First-principles data

WMoN2 in P63/mmc, +1.5% uniaxial strain along [0001] by PBEsol -> N(E) within ~0.2 eV of EF 0.375 states/eV per atom, energy relative to the unstrained structure 4.591 meV per atom, σ_uniaxial (tensile > 0) 10.07 GPa
HfNb4N5 in I4/mmm by PBE -> N(E) within ~0.2 eV of EF 0.375 states/eV per atom